Calculated properties

| compound | theory | remark | bulk static dielectric constant of the film material along the film normal | optical dielectric constant of the film's bulk crystal along the film normal |
|---|---|---|---|---|
| rhombohedral LaAlO3 (11-20) (distorted by relaxation) grown on cubic CoSi2 (110) | r²SCAN+rVV10 | this method missed its lab check | 24.9 | 4.45 |
| cubic BaZrO3 (100) grown on cubic Au (100) | r²SCAN+rVV10 | this method missed its lab check | 50.1 | 4.51 |
| monoclinic Ta2O5 (100) grown on hexagonal MoN (11-20) | r²SCAN+rVV10 | this method missed its lab check | 28.0 | 5.12 |
| P4/nmm LaOBr(001) on Im-3m Ta(110) | r²SCAN+rVV10 | this method missed its lab check | 11.1 | 4.27 |
| HfO2 (110) [Pca21] grown on cubic Au (110) | r²SCAN+rVV10 | this method missed its lab check | 20.6 | 4.78 |
| rhombohedral Ga2O3 (0001) grown on single-layer MoSe2 | r²SCAN+rVV10 | this method missed its lab check | 17.9 | 3.95 |
| cubic Y2O3 (110) grown on cubic RuAl (110) | r²SCAN+rVV10 | this method missed its lab check | 12.5 | 3.78 |
| trigonal Si3N4 (10-10) grown on cubic Ta (110) | r²SCAN+rVV10 | this method missed its lab check | 7.84 | 4.07 |
| orthorhombic SrHfO3 (001) grown on cubic NiAl (110) | r²SCAN+rVV10 | this method missed its lab check | 25.9 | 4.13 |
| Pmc21 ScAlN2(010) on Fm-3m Ir(100) | r²SCAN+rVV10 | this method missed its lab check | 9.84 | 5.24 |
| trigonal La2O3 (0001) grown on cubic Mo (111) | r²SCAN+rVV10 | this method missed its lab check | 24.9 | 4.42 |
| rhombohedral Ga2O3 (0001) grown on cubic Pd (111) | r²SCAN+rVV10 | this method missed its lab check | 17.9 | 3.95 |
| tetragonal Zr3GeO8 (001) grown on cubic Nb (100) | r²SCAN+rVV10 | this method missed its lab check | 15.7 | 4.56 |
| tetragonal LaOBr (001) grown on cubic Ir (100) | r²SCAN+rVV10 | this method missed its lab check | 11.1 | 4.27 |
| cubic CaF2 (110) grown on single-layer MoS2 | r²SCAN+rVV10 | this method missed its lab check | 7.05 | 2.20 |
| P42/mnm MgF2(110) on Fm-3m VN(100) | r²SCAN+rVV10 | this method missed its lab check | 5.29 | 1.96 |
| P41212 SiO2(100) on P63/mmc Ru(10-11) | r²SCAN+rVV10 | this method missed its lab check | 4.10 | 2.25 |
| hexagonal AlN (10-10) grown on cubic TiC (100) | r²SCAN+rVV10 | this method missed its lab check | 7.74 | 4.19 |
| TiO2 (101) [P42/mnm] grown on cubic Rh (111) | r²SCAN+rVV10 | this method missed its lab check | 476 | 7.46 |
| orthorhombic YScO3 (100) grown on single-layer WS2 | r²SCAN+rVV10 | this method missed its lab check | 20.6 | 4.44 |
| tetragonal ZrSiO4 (110) grown on W (110) [Im-3m] | r²SCAN+rVV10 | this method missed its lab check | 12.5 | 3.83 |
| cubic CaF2 (111) grown on hexagonal WN (0001) | r²SCAN+rVV10 | this method missed its lab check | 7.05 | 2.20 |
| tetragonal HfSiO4 (101) grown on cubic Ir (100) | r²SCAN+rVV10 | this method missed its lab check | 11.4 | 3.77 |
| P42/mnm MgF2(100) on Fm-3m ZrN(100) | r²SCAN+rVV10 | this method missed its lab check | 5.29 | 1.96 |
| P-3m1 La2O3(0001) on Pnma NiSi(001) | r²SCAN+rVV10 | this method missed its lab check | 24.9 | 4.42 |
| tetragonal LaOF (101) grown on single-layer InSe | r²SCAN+rVV10 | this method missed its lab check | 13.5 | 3.42 |
| cubic C (100) grown on cubic Pd (100) | r²SCAN+rVV10 | this method missed its lab check | 5.79 | 5.79 |
| trigonal Mg(OH)2 (0001) grown on hexagonal Ru (0001) | r²SCAN+rVV10 | this method missed its lab check | 4.10 | 2.56 |
| hexagonal BN (0001) grown on hexagonal WC (11-20) | r²SCAN+rVV10 | this method missed its lab check | 3.34 | 2.77 |
| P-3m1 La2O3(0001) on Fm-3m Al(100) | r²SCAN+rVV10 | this method missed its lab check | 24.9 | 4.42 |
| P3121 GeO2(10-11) on Im-3m Fe(110) | r²SCAN+rVV10 | this method missed its lab check | 6.07 | 3.02 |
| cubic MgAl2O4 (100) grown on cubic Rh (100) | r²SCAN+rVV10 | this method missed its lab check | 7.88 | 2.94 |